Computed values

The reaction O-SiMe3* + ZrCl4 → O-ZrCl3* + SiMe3Cl (inhibitor's displacement; following O-H* + SiMe3(NMe2) → O-SiMe3* + HNMe2; the grafted Si is bonded to one O of the surface) on silanol-terminated SiO₂(101) in the α-cristobalite structure, αOH = 4.9 OH/nm² (single silanols only) (1.63 nm² cell) was studied in r2SCAN+rVV10 (remark: not checked against measurements), where its adsorption energy prior to reaction, negative for binding equals -1.09 eV, its reaction energy from separated reactants to separated products equals -0.32 eV, its reaction energy from separated reactants to adsorbed products, before desorption equals -0.80 eV and its product desorption energy equals 0.47 eV.